HSEsol predicts that monoclinic Cu<sub>8</sub>Mg<sub>4</sub>Ge<sub>4</sub>PTe<sub>15</sub> [Cm, monoclinic] has a computed E<sub>gap</sub> of 0.0 eV. HSE06 predicts that scheelite-type AgReO<sub>4</sub> has a computed smallest direct gap of 3.73 eV and a computed energy gap including spin-orbit interaction of 3.52 eV. r2SCAN predicts that monoclinic Cu<sub>2</sub>CdIn<sub>2</sub>Se<sub>5</sub>(100) surface [Cm, monoclinic] has an E<sub>surf</sub> of 0.5 J/m². r2SCAN+rVV10 gives rhombohedral CdAlAsS [R3m, rhombohedral] a ρ<sub>calc</sub> of 4.33 g cm⁻³, a formation energy ΔE<sub>cp</sub> relative to the most competing phases of -26 meV/atom and an energy of cohesion of 3.54 eV/atom. the study of a defect in HSE06 (on r2SCAN+rVV10's structures) predicts that the Y<sub>Nb</sub> defect in triclinic NbSe<sub>2</sub>Cl<sub>2</sub> [P-1, triclinic] has an E<sub>A</sub> − E<sub>VBM</sub> of the defect (HSE06) of 1.03 eV and a deepest defect energy level above the VBM or below the CBM, whichever is closer (DFT-HSE06) of 0.85 eV. r2SCAN+rVV10 gives rhombohedral Ag<sub>8</sub>ZrTe<sub>6</sub> [R-3, rhombohedral] a V/N of 25 Å³ per atom. r2SCAN predicts that orthorhombic Rh<sub>5</sub>Pb<sub>3</sub> [Pbam, orthorhombic] has a magnetic moment of 0.0 μB/atom. r2SCAN gives triclinic Hf<sub>15</sub>SiO<sub>32</sub> [P1, triclinic] an E<sub>form</sub> of -3.7 eV/atom.